Computed values

K4UO2(CO3)3 (C2/c) / r²SCAN shifted to the HSE06 gap / refractive index at 589 nm for light polarized at 47° to a: 1.59 / index of refraction along b at a wavelength of 589 nm: 1.68 / n(589 nm) at 42° from c: 1.70
monoclinic Nd2ScRhO6 (#14) / r²SCAN shifted to the HSE06 gap / refractive index at 589 nm approximately along c*: 2.21 / refractive index at 589 nm for light polarized at 3° to a: 2.23 / index of refraction along b at a wavelength of 589 nm: 2.26
monoclinic LiPbLaSe3 (#11) / r²SCAN+rVV10 shifted to the HSE06 gap / refractive index at 589 nm for light polarized at 35° to a: 3.11 / index of refraction along b at a wavelength of 589 nm: 3.12 / n(589 nm) at 24° from c: 3.21
monoclinic KTlBa2F8 (#10) / r²SCAN shifted to the HSE06 gap / refractive index at 589 nm for light polarized at 28° to a: 1.52 / n(589 nm) at 33° from c: 1.55 / index of refraction along b at a wavelength of 589 nm: 1.55
rhombohedral ZnAl10O16 (#160) / r²SCAN shifted to the HSE06 gap / real part of the refractive index at 589 nm with the electric field perpendicular to c: 1.71 / refractive index along the c axis at 589 nm: 1.70
C12H10BrCuN6 (P-1) / r²SCAN+rVV10 shifted to the HSE06 gap / refractive index at 589 nm for light polarized at 41° to a: 1.74 / n(589 nm) at 42° from c: 2.06 / n (λ = 589 nm, E at 45° to b): 2.30
triclinic C13H12AlCl3N2 (#2) / r²SCAN+rVV10 shifted to the HSE06 gap / n(589 nm) at 17° from c: 1.68 / refractive index at 589 nm for light polarized at 12° to a: 1.76 / n (λ = 589 nm, E at 32° to b): 1.96
monoclinic Ti2Br3Cl3 (#6) / r²SCAN+U+rVV10 shifted to the HSE06 gap / refractive index at 589 nm for light polarized at 16° to a: 1.99 / n(589 nm) at 45° from c: 2.08 / index of refraction along b at a wavelength of 589 nm: 2.26
monoclinic Tl3Y2PuTe6 (#12) / r²SCAN+rVV10 shifted to the HSE06 gap / n(589 nm) at 37° from c: 3.18 / index of refraction along b at a wavelength of 589 nm: 3.21 / refractive index at 589 nm for light polarized at 20° to a: 3.25
C17H15BF2N2O2 (P-1) / r²SCAN+rVV10 shifted to the HSE06 gap / refractive index at 589 nm for light polarized at 22° to a: 1.56 / n(589 nm) at 14° from c: 1.86 / n (λ = 589 nm, E at 37° to b): 3.62
rhombohedral BiIn2CrO6 (#146) / r²SCAN+U shifted to the HSE06 gap / real part of the refractive index at 589 nm with the electric field perpendicular to c: 2.37 / refractive index along the c axis at 589 nm: 2.34
triclinic C8H8AgF3N4O3S (#2) / r²SCAN+rVV10 shifted to the HSE06 gap / n (λ = 589 nm, E at 38° to b): 1.56 / n(589 nm) at 26° from c: 1.81 / refractive index at 589 nm for light polarized at 47° to a: 1.86
triclinic Na2CoU2(C2O4)6·4H2O (#2) / r²SCAN+U shifted to the HSE06 gap / n (λ = 589 nm, E at 29° to b): 1.66 / refractive index at 589 nm for light polarized at 47° to a: 1.69 / n(589 nm) at 28° from c: 1.75
rhombohedral Na3Ag3CdCl8 (#166) / r²SCAN shifted to the HSE06 gap / real part of the refractive index at 589 nm with the electric field perpendicular to c: 1.80 / refractive index along the c axis at 589 nm: 1.81
NaLaMgTeO6 (P21/m) / r²SCAN shifted to the HSE06 gap / refractive index along the c axis at 589 nm: 1.89 / index of refraction along b at a wavelength of 589 nm: 1.90 / n(589 nm) for E ⊥ bc: 1.91
orthorhombic Ba3CaSe4 (#65) / r²SCAN+rVV10 shifted to the HSE06 gap / index of refraction for a-polarized light (589 nm): 2.35 / index of refraction along b at a wavelength of 589 nm: 2.35 / refractive index along the c axis at 589 nm: 2.34
monoclinic TlCaMnCl5 (#15) / r²SCAN+U+rVV10 shifted to the HSE06 gap / n(589 nm) at 25° from c: 1.77 / refractive index at 589 nm for light polarized at 47° to a: 1.80 / index of refraction along b at a wavelength of 589 nm: 1.81
trigonal Li2SrPbSb2 (#164) / r²SCAN shifted to the HSE06 gap + spin-orbit coupling / real part of the refractive index at 589 nm with the electric field perpendicular to c: 4.43 / refractive index along the c axis at 589 nm: 4.62
rhombohedral KCa2NpO6 (#146) / r²SCAN shifted to the HSE06 gap + spin-orbit coupling / real part of the refractive index at 589 nm with the electric field perpendicular to c: 1.98 / refractive index along the c axis at 589 nm: 1.95
hexagonal potassium sulphide (K2S) (#194) / r²SCAN+rVV10 shifted to the HSE06 gap / real part of the refractive index at 589 nm with the electric field perpendicular to c: 1.96 / refractive index along the c axis at 589 nm: 1.93
monoclinic Cs2Ag2PbBr6 (#12) / r²SCAN+rVV10 shifted to the HSE06 gap / refractive index along the c axis at 589 nm: 2.02 / index of refraction along b at a wavelength of 589 nm: 2.03 / n(589 nm) for E ⊥ bc: 2.10
AgMo2SbO8 (I-4) / r²SCAN shifted to the HSE06 gap / real part of the refractive index at 589 nm with the electric field perpendicular to c: 2.69 / refractive index along the c axis at 589 nm: 2.48
Mn2Fe3Sb(PO4)6 (R3) / r²SCAN+U shifted to the HSE06 gap / real part of the refractive index at 589 nm with the electric field perpendicular to c: 1.77 / refractive index along the c axis at 589 nm: 1.80
monoclinic Na2CdSnO4 (#10) / r²SCAN shifted to the HSE06 gap / refractive index at 589 nm approximately along c*: 1.85 / index of refraction along b at a wavelength of 589 nm: 1.93 / refractive index at 589 nm for light polarized at 5° to a: 1.94